Calculated properties

Compound  Symmetry  Case  Theory  Remark  Result
Tl2SiS3  P-1  Pb on Tl's site, site 2i at 0.31 0.26 0.61  r2SCAN+rVV10 with HSE06 band edges  -  emission width at 300 K (hole capture at charge 0) 0.38 eV
L21 AlMnCu2  -  (111) facet, outermost layer a half-occupied layer of Mn, subsurface Cu  DFT (r2SCAN)  -  tensile surface stress averaged over directions 1.1 N/m
Al4CaS7  Pmn21, no. 31  Al_i defect  r2SCAN with HSE06 band edges  further charges may be stable  transition level above valence band (+3/+2) 0.90 eV; transition level below conduction band (+3/+2) 3.62 eV; transition level above valence band (+2/+1) 2.26 eV; transition level below conduction band (+2/+1) 2.26 eV; transition level above valence band (+1/-1) 3.78 eV; transition level below conduction band (+1/-1) 0.74 eV
monoclinic ZrO2  -  Hf_Zr–V_O pair  hybrid DFT (HSE06)  -  binding energy (positive if they attract) (Hf_Zr(0) + v_O(+2) → Hf_Zr–v_O(+2)) 0.01 eV; binding energy (positive if they attract) (Hf_Zr(0) + v_O(+1) → Hf_Zr–v_O(+1)) -0.04 eV; binding energy (positive if they attract) (Hf_Zr(0) + v_O(0) → Hf_Zr–v_O(0)) -0.03 eV; binding energy (positive if they attract) (Hf_Zr(0) + v_O(-1) → Hf_Zr–v_O(-1)) -0.04 eV
Y2O3  Ia-3, no. 206  titanium–vacancy pair moving on the yttrium sublattice, bixbyite, -2 charge state  hybrid DFT (HSE06)  -  migration barrier (in all three dimensions) 2.73 eV
CoC4N2H4Cl2  Cmmm, no. 65  (021) facet, outermost layer 2 H, subsurface C2Cl  r2SCAN+rVV10  -  surface energy 0.31 J/m2
TaBO4  I41/amd  (112) surface, ending in O over O and TaB, from the bulk band edges  hybrid DFT (HSE06)  -  ionization energy 9.04 eV
ilmenite-type ZnGeO3  -  F_O defect, in the growth that favours it most  r2SCAN with HSE06 band edges  -  formation energy with Fermi level at valence band top (charge +1) -2.70 eV; formation energy with Fermi level at valence band top (charge 0) 1.70 eV
TiSrO3  P4mm, no. 99  Li_Sr defect, in the growth that favours it most  r2SCAN with HSE06 band edges  By its imaginary polar vibration the perfect crystal would distort at 0 K, and these numbers are for the undistorted form  formation energy with Fermi level in mid gap 0.98 eV
NaSi  C2/c  C on Si's site, site 8f at 0.06 0.2 0.69, in the growth that favours it most  r2SCAN with HSE06 band edges  -  formation energy with Fermi level at valence band top (charge +2) 2.53 eV; formation energy with Fermi level at valence band top (charge +1) 2.30 eV; formation energy with Fermi level at valence band top (charge 0) 2.20 eV; formation energy with Fermi level at valence band top (charge -1) 4.04 eV; formation energy with Fermi level at valence band top (charge -2) 6.16 eV
IrSrBa2  Cmmm, no. 65  -  r2SCAN+rVV10  -  layer thickness between outermost nuclei 4.00 Å; layer spacing in the crystal 7.01 Å; shortest contact between layers 4.26 Å
RuY6I10  P-1, no. 2  (001) facet, outermost layer I, subsurface I and I  r2SCAN+rVV10  -  outer atoms move out from slab middle (I) -0.04 Å
C12H22CaO14  C2, no. 5  (101) facet, outermost layer H (out of HO2), subsurface O, H, 2 H, 2 O (out of HO2) and H  r2SCAN+rVV10  -  surface energy 0.33 J/m2
Fe6ZrGe6  P6/mmm, no. 191  (0001) facet, outermost layer a half-occupied layer of Ge, subsurface Ge  DFT (r2SCAN)  -  work function 5.13 eV
Sc6GeS4  Cmcm  (001) surface, ending in Sc over S and Sc and, on the other side, ending in S over Sc  DFT (r2SCAN)  -  mean surface energy 1.24 J/m²; mean tensile surface stress averaged over directions 0.5 N/m
Sc2BrCl3  C2/m  -  r2SCAN+rVV10  -  layer net moment 0.00 μB per formula unit; layer thickness between outermost nuclei 3.51 Å; layer strain when freed 0.0 %; layer spacing in the crystal 6.34 Å; shortest contact between layers 3.51 Å